DFT (r2SCAN) run on cubic lanthanum iron copper oxide (LaFe4Cu3O12) [Im-3], neutral antisite copper on the iron sublattice, 40-atom cell, μi = μi(pure element) (remark: doubtful: the cells may differ in a second way, such as a distortion that only some of them made, so their differences needn't come from the stated change) finished: E_form = 2.3 eV
DFT (r2SCAN) run on Mo2S2TeSe [Imm2] finished: formation energy per atom = -0.7 eV/atom